[HLE17] NiAs-type MgTe (P63/mmc), -0.5% uniaxial strain along [1-100]: hole eff. mass (directional harmonic avg.) = 0.398 m₀
[DFT (r2SCAN)] La2Zn3Hg5 (C2): average distance from the Hg site to the atoms in its nearest-neighbour shell = 2.796 Å
[hybrid DFT (HSE06)] Y2ScAlN4 (C2/m), uniaxial [010] strain of +2%: calculated energy gap = 1.26 eV
[r²SCAN+rVV10] TiHf2TaSi4 (Pmmm) (remark: doubtful: it includes the strain energy of another functional's geometry): formation energy from the elements = -0.41 eV/atom
[vdW-DF-C09] TlGaSTe (P3m1), +2% isotropic strain within the (0001) plane: cell volume per atom = 29.5 Å^3/atom
[DFT (r2SCAN)] Sr2PtO4 (Cmmm) (remark: without LO-TO splitting): maximum zone-center phonon frequency (no LO-TO splitting) = 529 cm-1
[DFT (r2SCAN)] Ti6Al2C (Fm-3m): magnetization M = 0.25 μB/atom
[MACE-MPA-0 (machine-learned potential)] SnPb2Se3 (P-3m1): G_VRH = 21.02 GPa, aggregate Young's modulus Y (VRH) = 54.48 GPa, elastic tensor component C11 = 71.82 GPa, elastic tensor component C12 = 26.43 GPa, elastic tensor component C13 = 36.01 GPa, elastic tensor component C33 = 60.08 GPa
[DFT (r2SCAN)] NaLaTi2O6 (P4/mmm), -1.6% uniaxial strain along [110]: energy difference ΔE with respect to the unstrained lattice = 2.670 meV/atom, applied uniaxial stress (σ > 0 for tension) = -4.339 GPa
[rVV10] FeSnPb2O6 (R-3), ordered R-3 structure with 0% unlike-atom pairs (remark: doubtful): formation energy from the elements = -1.42 eV/atom
[optPBE-vdW] Li2WS4 (I-42m): formation energy from the elements = -1.02 eV/atom
[DFT (r2SCAN)] ZnPbF6 (P-3) (remark: doubtful: it includes the strain energy of another functional's geometry): formation energy from the elements = -2.18 eV/atom